Within B3LYP-D4/C-PCM, the intermediate in the aqueous cleavage of the Sn-O bond of Sn(OH)3-OSn(OH)3 (a cluster model of SnO2) by F⁻ (3 further explicit waters, etchant at 1 mol/L, a path on which the metal first binds the new group; at this point: with the bond whole and a new group other than water on the metal) is found to have a Sn-O distance (bond to the leaving group) of 2.120 Å and an angle between the new bond and the bond to the leaving group of 84 degrees.